* Mn substituting for Ni at the (110) twin boundary in MnP-type NiSi, one solute atom per 0.68 nm²: RPBE (remark: not checked against measurements) energy change on moving the solute from a substitutional site in bulk NiSi to the most stable segregation site -0.07 eV
* S substituting for Ni at the coincidence interface of Pnma NiSi(010) with Ta-terminated WC-type TaN(0001), one solute atom per 1.42 nm², matched at 5:19 surface cells, rotated by 7.4°, TaN strained by 3.5% and -3%: DFT-r2SCAN (remark: not checked against measurements; an idealized interface, with no sites tried inside the TaN) energy change on moving the solute from a substitutional site in bulk NiSi to the most stable segregation site -2.71 eV